Computed values

Within PBEsol, HgGaTe2 [I4/mcm] is found to have a density of states within about 0.2 eV of the Fermi level of 0.455 states/eV per atom.
Cd3GeTe4 [Pm-3m] was studied in PBEsol, where its density of states within about 0.2 eV of the Fermi level equals 0.347 states/eV per atom, its shear modulus (Hill average) equals 25.92 GPa, its Young's modulus (Hill average) equals 67.52 GPa, its elastic constant C11 equals 109.4 GPa, its elastic constant C12 equals 30.67 GPa and its elastic constant C44 equals 19.48 GPa.
Ti3VN4 [Cmmm] (-0.75% biaxial strain in the (001) plane) was studied in PBEsol, where its density of states within about 0.2 eV of the Fermi level equals 0.459 states/eV per atom, its energy relative to the unstrained cell equals 2.080 meV/atom and its mean in-plane stress, positive in tension equals -4.944 GPa.
Within HSE06, ZrVCu2Sn4 [P4mm, tetragonal] is found to have a density of states within about 0.2 eV of the Fermi level of 0.250 states/eV per atom.
ordered In0.5Ga0.5As0.5Sb0.5 [Pmmn, orthorhombic] (in the InAlAsSb lattice) was studied in HSE06 (remark: doubtful), where its density of states within about 0.2 eV of the Fermi level equals 0.301 states/eV per atom.
Within r²SCAN, Co2PdPt4 [I4mm, tetragonal] (in the Co2PdNi4 lattice) is found to have a density of states within about 0.2 eV of the Fermi level of 0.806 states/eV per atom, a spin polarisation near the Fermi level of -17.22 % and a largest spin moment on one atom of 1.859 μB.
ε1-Cu3Ge [Pmmn] (+2% biaxial strain in the (001) plane, other dimensions held) was studied in PBEsol, where its density of states within about 0.2 eV of the Fermi level equals 0.275 states/eV per atom, its energy relative to the unstrained cell equals 8.559 meV/atom and its mean in-plane stress, positive in tension equals 5.755 GPa.
Zr2GeSbTe2 [P-4m2, tetragonal] was studied in MS-PBEl, where its density of states within about 0.2 eV of the Fermi level equals 0.338 states/eV per atom.
CaCu3PdZn2 [Fmm2, orthorhombic] (biaxially strained by +0.8% in the (001) plane) was studied in r²SCAN (remark: doubtful), where its density of states within about 0.2 eV of the Fermi level equals 0.342 states/eV per atom.
Mn3Cu [Pmmn, orthorhombic] (-2.25% uniaxial deformation along [001], cell otherwise fixed) was studied in PBEsol (remark: doubtful), where its density of states within about 0.2 eV of the Fermi level equals 1.050 states/eV per atom, its spin polarisation near the Fermi level equals 10.52 %, its largest spin moment on one atom equals 0.596 μB, its energy relative to the unstrained cell equals 13.33 meV/atom and its uniaxial stress, positive in tension equals -12.04 GPa.
Within MS0, Sc2ZrIn [P4/mmm, tetragonal] is found to have a density of states within about 0.2 eV of the Fermi level of 0.838 states/eV per atom and a mean Fermi velocity of 3.290 10⁵ m/s.
RuCuAl4 [C2/m] (+3% uniaxial strain along [100]) was studied in MS-B86bl, where its density of states within about 0.2 eV of the Fermi level equals 0.245 states/eV per atom.